* NaLiRaSnSe₄ [I4̄]: PBEsol+SOC (remark: doubtful: it includes the strain energy of another functional's geometry) energy of mixing from Li2RaSnSe4 and Na2RaSnSe4 in the I-42m structure -9.821 meV/atom